Calculated properties

formula, system, functional, remark, result
a-SiO2 (4.1 OH/nm²), "reaction O-[C5H13O2Si]* + Hf(MeCp)2Me(OMe) → O-Hf(MeCp)2(OMe)* + [C5H13O2Si]Me (Hf(MeCp)2Me(OMe) = methoxo(methyl)bis(methylcyclopentadienyl)hafnium) at a full inhibitor layer of trimethoxy(propyl)silane (bound by Si(nPr)(OMe)3 + H* → SiC5H13O2* + CH4O; 2.8 per nm²), less one molecule per cell,, simulation cell cross-section 1.45 nm²", optB88-vdW//r²SCAN+rVV10, not checked against measurements; a spectator ligand has slipped on or left its metal; one patch of a glass that a learned potential made; the slab has a lower form, reaction energy (from the separated reactants to the adsorbed products) -0.11 eV
the gas-phase dissociative ionization e⁻ + MoMe(CO)2 → Mo(CO)2⁺ + CH3 + 2 e⁻, -, CCSD(T)//ωB97X-D3(BJ), not checked against measurements; a large triples correction, thermochemical threshold energy at 0 K 9.38 eV